First-principles data

At the r2SCAN+D3(BJ) level, a sheet of In2SeS [P63mc] (3 layers) (remark: doubtful) shows an electron affinity χ of 4.8 eV.

At the LDA level, a (1 0 0)-oriented surface of In2AlAs3 [Imm2, no. 44] (8.4 Å film) shows an electron affinity χ of 4.0 eV.

According to PBEsol, a (0 1 0)-oriented surface of SnSi3 [Fmm2, no. 42] (14.4 Å film, hydrogen-capped) has an electron affinity χ of 3.9 eV.

At the LDA level, a two-dimensional structure of Sn2PtS3Se3 [Cm, no. 8] (2 layers) (remark: doubtful) shows an electron affinity χ of 5.1 eV.